At the HSE06 hybrid DFT level, half-Heusler TiPtSn shows a calculated minimum direct energy gap of 2.18 eV.